DFT results

pristine W(110), reaction HfI4 → HfI3* + I* at a full inhibitor layer of bis(dimethylamino)dimethylsilane (bound by SiMe2(NMe2)2 → SiC4H12N* + C2H6N*; 1.3 per nm²), less one molecule per cell,, slab cell with a surface area of 1.48 nm²; r²SCAN+rVV10 (remark: not checked against measurements); ΔE‡ relative to the separated reactants -4.57 eV; transition-state energy difference between the inhibited and uninhibited surfaces (inhibited − uninhibited, each at its best site) 0.62 eV; ΔEr for forming the adsorbed products from the non-interacting reactants -4.83 eV
pristine Cu(111) against a methylated amorphous SiO2 model of SiOCH bearing 2.8 Si-CH3 and 1.4 OH groups per nm², initial uptake of RuO4 after the inhibitor benzotriazole (100 Pa; a layer with a one-molecule gap in each cell wherever it stays), precursor partial pressure 10 Pa; transition-state theory on optB88-vdW//r²SCAN+rVV10 (no better than guessing on published processes) (remark: r2SCAN+rVV10 missed its lab check on sticking probabilities; first steps on ideal surfaces, not a film's selectivity; one patch of a glass that a learned potential made; the slab may have a lower form; this approach missed its lab check on selectivity; uptake on Cu(111) is rough; uptake on SiOCH may be too low); decadic logarithm of the uptake rate ratio r(Cu(111))/r(SiOCH) at 150 °C 11.8; decadic logarithm of the uptake rate ratio r(Cu(111))/r(SiOCH) at 250 °C 9.9; decadic logarithm of the uptake rate ratio r(Cu(111))/r(SiOCH) at 350 °C 8.5
layered hexagonal GaN co-doped with 12.5 cat% Ca and 12.5 cat% Hf, held flat, fully relaxed Ga36Ca6Hf6N48 supercell, one special quasi-random structure; DFT (LDA) (remark: not checked against measurements); unit-cell edge length a 3.420 Å; lattice parameter c 4.626 Å
Fe(C2H4)(CO)3⁻(g) → Fe(C2H4)(CO)2⁻(g) + CO(g); ωB97M-V//ωB97X-D3(BJ) (remark: not checked against measurements; spin-contaminated); dissociation energy (T = 0 K) 1.45 eV
clean Si(001)-2×1, reaction Si2H6(g) → Si2H5* + H* (dissociative adsorption; Si2H5 goes to the C atom and H to the Si atom) at the two atoms of one dimer (bare Si and bare C), 2.36 nm² cell; r²SCAN+rVV10; zero-point correction to Ea from the adsorbed state -0.01 eV; difference in zero-point energy between the transition state and the separated reactants 0.02 eV; ΔZPE_ads before reaction 0.02 eV; zero-point energy correction to the reaction energy from the separated reactants to the product 0.06 eV
decomposition of surface-bound BH2OC(CH3)(CHC(CH3)(O)) to adsorbed acetylacetonate and adsorbed BH2 on nickel (111), acac: acetylacetonate; RPBE//rev-vdW-DF2 (remark: the reactant is unbound in this method, so this means little); barrier height from the adsorbed reactant to the transition state 0.77 eV
amorphous 2:1:2 indium-gallium-zinc oxide, Zn atom (bonded to 5 O at 1.91 to 2.34 Å), quenched, defect-free, sample ID 3; r²SCAN with semicore states (remark: such values missed their lab check; a learned potential made the glass); ⁶⁷Zn quadrupolar coupling constant C_Q -23.7 MHz
amorphous In-Ga-Zn oxide (In:Ga:Zn = 2:1:1), In atom (bonded to 6 O; 3.68 Å from the defect) at an O vacancy (charge +2; the missing O was bonded to 2 In, 1 Ga and 1 Zn; nearest metals Zn at 2.2 Å, Ga at 2.4 Å, In at 2.4 Å, In at 2.6 Å and Zn at 3.5 Å); DFT-r2SCAN (remark: not checked against measurements; a learned potential made the glass; without the cell's charged background, about 0.2 eV higher per unit of positive charge; with the core hole its sign may differ); initial-state indium 1s core-electron binding energy minus its mean value in the film without defects -0.11 eV; initial-state In 1s core-level binding energy shift relative to the same atom in the defect-free structure 0.18 eV
single chromium atom on free-standing graphene with a divacancy whose 4 rim carbons each carry one H; RPBE on r²SCAN+rVV10 geometries (remark: the same calculation in r2SCAN+rVV10 missed its lab check); ETS (through-sheet penetration, free atom = 0) 0.18 eV; relative energy of the pass-through transition state (zero: adatom on pristine sheet) 0.13 eV
interstitial H in amorphous In-Ga-Zn oxide (In:Ga:Zn = 4:1:1); DFT-HSE06 (remark: a learned potential made the glass; not checked against measurements; the RPA puts such levels lower in energy; some of its traps are shallow in r2SCAN, and may ionise in a larger cell); standard deviation of the (+1/-1) charge transition level over sites 0.20 eV; standard deviation over sites of the transition level ε(+1/-1), including any exothermic hop at each charge 0.19 eV
low-density non-crystalline InGaZnO4 (mass density 5.53 g/cm³), Ga atom (bonded to 5 O; 3.52 Å from the defect) at an O vacancy holding two H (charge +2; as one H on metal and a hydroxyl; the missing O was bonded to 1 In and 2 Ga; nearest metals Ga at 1.7 Å, In at 2.2 Å, Ga at 2.5 Å, Zn at 3.0 Å and Ga at 3.5 Å); DFT-r2SCAN (remark: such values missed their lab check; a learned potential made the glass); ⁷¹Ga quadrupolar coupling constant C_Q -25.0 MHz; ηQ 0.46
NiScGe (Pnma), DFT-r2SCAN optimised structure, b0 < a0 < c0; LAK + Boltzmann transport with a constant mean free path (remark: the same calculation in r2SCAN missed its lab check; so anisotropic that a polycrystal's value can lie far from the mean); Hall carrier concentration nH at 295 K (from the magnitude of the mean RH) 2.19 ×10²² cm⁻³; Hall mobility μH at 295 K per nanometer of mean free path 1.69 cm²/Vs